r2SCAN+rVV10 gives a lone Rh adatom on Cl/Si(111) with every first-layer Si atom bearing one Cl (remark: the saddle lies beneath the surface; may depend on the cell and k-mesh) a shortest distance to an Si atom at the transition state of the lowest-barrier hop of 2.33 Å, a height h at the TS of the most favorable hop, above the top atom of the clean surface of -4.03 Å and an absolute Hirshfeld spin moment of the adatom at the saddle point of the easiest hop of 0.00 μB.